DFT results

Compound, Symmetry, System, Theory, Remark, Result
clean m-HfO2(-111), -, "surface Hf atom (bonded to 6 O, and to O of the adsorbate; 1.3 Å below the adsorbate-free surface's top heavy atom) beside intact adsorbed CF3COOH, coverage = 0.76/nm2", r²SCAN on r²SCAN+rVV10 geometries, "at best metastable, as a reacted form is lower; a bond of the surface opens", "ground-state QTAIM charge of Hf 2.64 e; final-state partial charge on Hf from Bader analysis, including the charge of the core hole 2.79 e"
clean Al(111), -, "Hf atom (bonded to 3 N and 5 C) of intact adsorbed HfCp(NMe2)3, coverage = 0.91/nm2", r²SCAN on r²SCAN+rVV10 geometries, "the hole is probably overscreened in this small cell; a charge-transfer final state, so the main line may lie higher", "final-state partial charge on Hf from Bader analysis, including the charge of the core hole 2.07 e; gain in QTAIM electron population of the adsorbate due to the core hole (exaggerates the charge transfer) 0.84"
surface-hydroxylated m-ZrO2(-111) (4.5 OH_br/nm²), -, "Hf atom (bonded to 4 Br, and to 2 O of the surface) of intact adsorbed HfBr4, coverage = 0.75/nm2", r²SCAN on r²SCAN+rVV10 geometries, a bond of the surface opens, "ground-state QTAIM charge of Hf 2.40 e; final-state partial charge on Hf from Bader analysis, including the charge of the core hole 2.36 e; gain in QTAIM electron population of the adsorbate due to the core hole (exaggerates the charge transfer) 0.34"
single Hf atom on freestanding monolayer 1H-MoTe2 with an O_Te substitutional defect in the upper face, -, "as adsorbed, bottom-side approach", r²SCAN+rVV10, the atom pulls one of the sheet's from its place, Q_B(Hf) 0.91 e; local magnetic moment on the Hf atom from Hirshfeld partitioning 1.91 Bohr magnetons; total magnetisation 4 Bohr magnetons; shortest Hf-Te distance 2.77 Å
MoP, No. 187, "Hf diffusion by exchange with a vacancy, Mo-site substitutional–vacancy pair, vacancy also on the Mo site", r2SCAN, a structure wasn't relaxed in its final electronic state, "net atomic charge of Hf from Bader analysis, lowest-energy state 1.66 e; magnetic moment of the hafnium atom in the minimum-energy configuration 0 Bohr magnetons; defect relaxation volume in the ground state 4.0 Å^3; minimum Hf-P distance in the ground state 2.52 Å; minimum Hf-Mo distance in the ground state 3.20 Å"
Hf on Zr's site in amorphous Ni50Zr50, -, mean over sites, r2SCAN, a learned potential made the glass, Q_B(Hf) 1.11 e; volume of the Bader basin of Hf 15.9 Å^3; m_Hf 0 Bohr magnetons; nearest-neighbour distance from Hf 2.53 Å
amorphous HfO2 between TiN(111) electrodes with 5.2 more O per nm², -, Hf atom (bonded to 7 O at 2.04 to 2.24 Å; 4.8 Å into the amorphous HfO2 from the electrode's outer plane) in a stack, r2SCAN, "one small model of the interface; the stack has a lower, rebuilt form", ground-state QTAIM charge of Hf 2.72 e
V2N, P-31m, "Hf migration by the vacancy mechanism, on V's site, paired with a vacancy of V", r2SCAN, -, q_Bader(Hf) at the transition state 1.40 e; local magnetic moment on Hf in the transition state 0 Bohr magnetons; transition-state relaxation volume 4.5 Å^3; shortest Hf–N separation in the transition-state geometry 2.09 Å
RuTi, No. 221, "Hf diffusion by exchange with a vacancy, Ti-site substitutional–vacancy pair, vacancy also on the Ti site", r2SCAN, -, "net atomic charge of Hf from Bader analysis, lowest-energy state 1.52 e; magnetic moment of the hafnium atom in the minimum-energy configuration 0 Bohr magnetons; defect relaxation volume in the ground state -1.1 Å^3; minimum Hf-Ru distance in the ground state 2.66 Å; minimum Hf-Ti distance in the ground state 3.09 Å"
W2N, No. 141, W-site Hf (Hf(W)), r2SCAN, -, "net Bader charge of hafnium 1.63 e; Hf site moment, m(Hf) 0 Bohr magnetons; relaxation volume 4.0 Å^3; minimum Hf-N distance 2.18 Å"
Ru(0001) with 1 ML of H in fcc sites, -, "Hf atom (in a molecule with no bond to the surface; bonded to 3 N and 5 C) of intact adsorbed HfCp(NMe2)3, coverage = 0.99/nm2", r²SCAN on r²SCAN+rVV10 geometries, "at best metastable, as a reacted form is lower", ground-state QTAIM charge of Hf 2.28 e
"a-Si2N2O with 1.7 NH2/nm², 3.4 OH/nm² and 3.4 NH/nm²", -, "Hf atom (bonded to 4 N, and to O of the surface) of intact adsorbed Hf(NMe2)4, coverage = 0.85/nm2", r²SCAN on r²SCAN+rVV10 geometries, "one small patch, and a learned potential made the glass; the surface is metastable, as it has a lower form", "ground-state QTAIM charge of Hf 2.35 e; final-state partial charge on Hf from Bader analysis, including the charge of the core hole 2.35 e; gain in QTAIM electron population of the adsorbate due to the core hole (exaggerates the charge transfer) 0.12"